Simulation summary

## cubic carbon (Fd-3m), Li_i center
r2SCAN with HSE06 band edges results
remark: further charges may be stable
emission FWHM at 300 K for hole capture in charge state 0: 0.73 eV

## orthorhombic Ba4PtTi2O10 (Cmce), N_O center, 16g position, fractional coordinates 0.23, 0.11, 0.96, growth environment where the defect forms most readily
r2SCAN with HSE06 band edges results
formation energy (EF = Eg/2): 3.67 eV